compound & method & central-atom-to-ligand Sn-N distance [Å] & q(Sn) of the central atom, IAO [e] & central-atom Sn charge from Bader charge analysis [e] \\
\hline
gaseous Sn(NH2)2 & PBE0-D3(BJ) & 2.021 & 0.75 & 1.15 \\